Calculated properties

r²SCAN+rVV10 run on single Au atom adsorbed at the B step edge (triangular microfacet) of Pd(111) (remark: the slab's magnetism may be an artefact) finished: ΔE(terrace → step foot) = -0.764 eV
DFT (r2SCAN) run on S substituting for Si at the coincidence interface of B20 CoSi(001) with bcc Ta(110), one solute atom per 1.15 nm², matched at 6:15 surface cells, rotated by 1°, Ta strained by 2.7% and -3.2% (remark: this method missed its lab check; an idealized interface, with no sites tried inside the Ta; r2SCAN probably overstates its magnetism; the host has moments that may be an artifact; the interface was relaxed in a higher electronic state; the conductor would break within itself first) finished: Rice-Wang embrittlement energy per solute atom, signed negative for embrittlers and positive for cohesion enhancers, solute ending up on the CoSi fracture surface = -0.73 eV, change in work of separation per unit area, solute on the CoSi fracture surface = -0.10 J m-2
LAK + Landauer transport run on Ta at the Σ7 (321)[-111] symmetric tilt grain boundary in fcc Cu, substituting for Cu, 4.18 solute atoms per nm² (remark: the same calculation in r2SCAN missed its lab check on pure metals' clean boundaries; may not be converged) finished: added area-specific resistance vs. the undoped boundary = 0.527 fΩ m², ASR (area-specific resistance) = 0.689 fΩ m², mean electron reflectivity = 44.0 %, Landauer conductance divided by cross-sectional area = 0.6389 ×10¹⁵ S/m²
r²SCAN+rVV10 run on Ge(111), with one H on each top Ge atom, after replacing 4.8 H per nm² by Br, 1.25 nm² cell (remark: this method missed its lab check on level shifts) finished: vacuum-level shift ΔE_vac from the unmodified surface, with the slab-interior potential as reference = 1.13 eV
r²SCAN+rVV10 run on GaN, layered hexagonal, buckling suppressed by constraint, In dopant on 16.7% of cation sites, clamped to the wurtzite phase's (0001) plane at +2% biaxial strain, one quasi-random Ga40In8N48 cell finished: mean qB(Ga) = 1.69 e, mean qB(In) = 1.65 e, mean qB(N) = -1.68 e
r²SCAN on r²SCAN+rVV10 geometries run on amorphous ZnSnO3 network, reaction Sn-O + NH3 → Sn-NH2 + H-O of one molecule with one Sn-O bond, at one 2.06 Å bond picked as typical, with the attacked Sn bonded to 6 O, and the leaving O to 2 Zn and 2 Sn at angles of 91°, 98° and 104° to the bond (remark: barely checked against measurements; a learned potential made the glass; other bonds change too; probably about 0.2 eV too low, to judge by coupled cluster on molecules; the search is unsure in glasses with a metal; includes the molecule's move from another atom, where it may react more easily; the attacked bond doesn't fully break) finished: activation barrier ΔE‡ referenced to the molecule's most stable precursor state at the bond = 0.73 eV
r²SCAN+rVV10 on rev-vdW-DF2 geometries run on (0001) face of bare ruthenium, ordered monolayer of the carboxylic acid C19H38O2 (R-COOH → RCOO* + ½ H2, R = octadecyl), 4.54 molecules per nm², 2 per cell (remark: this kind of calculation missed its lab check; such changes were mostly too negative) finished: coating-induced work function change = -1.65 eV
harmonic transition-state theory on r²SCAN+rVV10//rev-vdW-DF2 run on reaction Co(tmeda)Cl2* → Co(tmeda)Cl* + Cl* on Si-terminated CoSi2(111) precovered with 6.1 Co per nm², 1.49 nm² cell, tmeda: tetramethylethylenediamine (remark: the same calculation in rev-vdW-DF2 missed its lab check on clean surfaces' barriers; the saddle has no imaginary mode on a rigid slab; may be too fast, as any rise to the separated fragments isn't counted) finished: log10 of the reaction probability per gas-surface collision at 300 °C = 0.0